Computed values

a-InGaZnO$_4$, Zn atom (bonded to 5 O; 3.91 Å from the defect) at an O vacancy holding one H (charge +1; as H on metal; the missing O was bonded to 2 In and 1 Ga; nearest metals Ga at 1.8 Å, In at 2.2 Å, In at 3.0 Å, Ga at 3.7 Å and Ga at 3.7 Å) by LAK on r2SCAN geometries (remark: such values missed their lab check; a learned potential made the glass) => electric quadrupole interaction constant C_Q(⁶⁷Zn) 15.3 MHz
clean W(110), reaction Hf(NEtMe)4 → Hf(NEtMe)3* + NEtMe* (Hf(NEtMe)4 = tetrakis(ethylmethylamido)hafnium) at a full inhibitor layer of ethanol (bound by EtOH → C2H5O* + ½ H2; 6.7 per nm²), A = 1.48 nm² per cell by r2SCAN+rVV10 (remark: not checked against measurements; from a constrained structure, not a true saddle; the inhibitors move aside, over an unknown barrier) => TS energy relative to separated reactants 4.91 eV, activation barrier from the adsorbed state 5.72 eV, shift of the transition-state energy by the inhibitor, inhibited less uninhibited surface, each at its best site 8.18 eV
amorphous In-Ga oxide (In:Ga = 1:5), Ga atom (bonded to 4 O; 3.33 Å from the defect) (the lower in coupling of 2 such) at an O vacancy (charge +2; the missing O was bonded to 3 Ga; nearest metals Ga at 2.0 Å, Ga at 2.1 Å, Ga at 2.5 Å, In at 3.0 Å and Ga at 3.3 Å) by HSE06 on r2SCAN geometries (remark: such values missed their lab check; a learned potential made the glass; the sign means little, as η is near 1) => NQCC C_Q for Ga-71 -18.9 MHz
antipolar Pbca ZrO$_2$ (100) slab in vacuum (7 cation layers), pristine surface, indexed using lattice parameters 10.1, 5.3 and 5.1 Å by r2SCAN+rVV10 (remark: this method missed its lab check) => interlayer relaxation between cation layers 1 and 2 relative to the bulk (numbered from the surface with the higher vacuum level) -3.3 %, interlayer relaxation between cation layers 2 and 3 relative to the bulk (numbered from the surface with the higher vacuum level) 9.8 %, interlayer relaxation between cation layers 3 and 4 relative to the bulk (numbered from the surface with the higher vacuum level) -0.4 %, interlayer relaxation between cation layers 4 and 5 relative to the bulk (numbered from the surface with the higher vacuum level) 0.2 %, interlayer relaxation between cation layers 5 and 6 relative to the bulk (numbered from the surface with the higher vacuum level) 0.2 %, interlayer relaxation between cation layers 6 and 7 relative to the bulk (numbered from the surface with the higher vacuum level) -2.2 %
gaseous Hf(OMe)3(OSiMe3) by PBE0-D3(BJ) => electric dipole moment 0.84 D, highest occupied molecular orbital (HOMO) energy -7.61 eV, computed H-L gap 7.25 eV, ZPE 626.7 kJ mol⁻¹, absolute entropy at 298 K (standard state) 657 J/(mol K), strongest IR band position (harmonic) 1228 1/cm
gas-phase reaction Se(NiPr2)2 → SeH(NiPr2) + iPrN=CMe2 by PBE0-D3(BJ) (remark: not checked against measurements) => one-step enthalpy of the transition state relative to the reactants at 298 K 154.8 kJ mol⁻¹, ΔS‡ (298 K, 1 bar), one step -2 J/(mol K)
one Sr atom on free-standing monolayer h-BN with a four-atom hole (one B and its three neighbours), where it lands by r2SCAN+rVV10 (remark: this method missed its lab check) => atom-to-midplane distance of the sheet 1.50 Å
monoclinic hafnium zirconate (Pc, monoclinic), Ge dopant on a Hf site, polar orthorhombic phase, Hf and Zr in alternate (001) planes, charge -1, spin 1/2, about C1 symmetry, nucleus: O with 1 Ge at 1.86 Å, 1 Hf at 2.14 Å and 1 Zr at 2.20 Å, 1.86 Å from the atom with the most spin by HSE06 (remark: this charge is never the stable one) => a$_{iso}$(¹⁷O) -73.0 MHz, anisotropic ¹⁷O hyperfine coupling constant b (A∥ = a + 2b) -16.8 MHz, C$_Q$(¹⁷O) -4.42 MHz, asymmetry of the EFG tensor 0.69, atomic spin population (Voronoi partitioning) 0.099 electrons, l = 0 projected spin population in the atom's PAW sphere 0.009 electrons
aqueous cleavage of the Al-N bond of [Al(OH)3-NH2]⁻ (a cluster model of AlN in an alkali) by H2O2 (keeping its O-O bond), explicit solvation by 3 further H2O, 1 mol dm⁻³ etchant, mechanism in which the metal first coordinates the new ligand by PBE0-D3(BJ)/SMD//B3LYP-D4 (remark: this method missed its lab check; the metal has fewer neighbors than in many solids, so may react far more easily than its film; the metal may hold too few waters; ωB97M-V's barriers on metals are below measured ones) => Δ‡G at 25 °C (greatest increase from the reactants or any preceding local minimum) 39.3 kJ mol⁻¹, log10 k (Eyring, per bond, k in s⁻¹, 25 °C, 1 M etchant) 5.9
CH$_4$ adsorbed on the hydroxylated bixbyite In$_2$O$_3$ (111) surface (3.4 bridging OH nm⁻²), molecularly adsorbed at 0.56 per nm² by r2SCAN+rVV10 (remark: not checked against measurements) => E$_{slab}$+ads − E$_{slab}$ − E$_{ads}$,free -0.29 eV
GeHI$_2$ + H⁺ + 2e⁻ channel in the electron ionization of gas-phase GeH$_2$I$_2$ by PBE0-D3(BJ)//ωB97X-D3(BJ) (remark: not checked against measurements) => thermodynamic energy threshold E$_{thr}$ at 0 K 16.71 eV
polar Pca2₁ ZrO$_2$ containing Sc on 6.25% of cation sites together with compensating O-site vacancies on 1.56% of O sites, 0 GPa, Zr$_{30}$Sc$_2$O$_{63}$ quasirandom supercell, single configuration by LDA (remark: not checked against measurements) => direction-averaged optical permittivity 5.44